Simulation summary

HSE06 gives Co_Bi in Bi2Si3O9 [No. 176] (1-in-4 replacement) a computed energy gap between occupied and unoccupied states of 2.535 eV, a total spin moment ms of the cell of 4 μB and a maximum atom-resolved spin moment of 3.090 μB.

HSE06 predicts that the Cu2Pt3(10-11) surface [No. 166] (slab thickness = 9.4 Å) has a computed electronic band gap of 0.0 eV.

PBEsol predicts that the CuNiZr4(1 0 1) surface [No. 124] (slab thickness = 6.0 Å) has a density of states N(E) averaged over approximately EF ± 0.2 eV of 1.312 states/eV per atom.

HSE06 predicts that MnTa2F12 [P-1] has a computed electronic band gap of 5.4 eV.

N12 predicts that V2O5 [P21/c] (remark: doubtful) has a harmonic mean of the directional hole effective masses of 2.475 mₑ.

r2SCAN gives CoMo2B2 [No. 71] an E_f of -0.5 eV atom⁻¹.

HSE06 predicts that Zr_Sc in NiTiSc [No. 62] (1-in-8 replacement) has a ΔE_sub of 0.2 eV.

r2SCAN gives the ZnCu2Sr2O2S2(1 0 0) surface [No. 139] (slab thickness = 4.0 Å) a γ_surf of 0.8 J/m^2.

PBEsol gives the (001) surface of SrH4N2 [I41/amd] (13.6 Å film) an electron affinity (EA) of 1.9 eV.

r2SCAN gives the Hf4CN(1 1 0) surface [No. 109] (slab thickness = 5.3 Å) a mean NN distance of 2.192 Å, a distance between the top and bottom atomic planes of the slab of 4.140 Å and a minimum interatomic distance of 2.106 Å.

HISS predicts that the Cu3Zr(0001) surface [No. 194] (slab thickness = 4.2 Å) has a vacuum work function of 3.9 eV.

HSE06 predicts that a neutral Ag vacancy (site 2 of 3) in Ba2Ag4Zn3Ga [P-4m2] (30-atom cell, from the pure elements) (remark: doubtful: it includes the strain energy of another functional's geometry) has an E_form of 0.5 eV.

r2SCAN+SOC gives InCu2Rh [No. 119] (remark: doubtful: it includes the strain energy of another functional's geometry) an E_f of -0.2 eV atom⁻¹.

r2SCAN predicts that the Ni5Ir(0 1 0) surface [No. 8] (slab thickness = 3.8 Å) (remark: doubtful: the cell isn't fully relaxed) has a density of states N(E) averaged over approximately EF ± 0.2 eV of 0.912 states/eV per atom, a spin polarization ratio near the Fermi energy of -62.10 % and a maximum atom-resolved spin moment of 1.368 μB.

r2SCAN gives the beta-GaAgO2(0 1 0) surface (slab thickness = 10.6 Å) a γ_surf of 1.2 J/m^2.

PBEsol predicts that a neutral N vacancy in ScCoBN [P4/nmm] (32-atom cell, from the pure elements) has an E_form of 3.2 eV.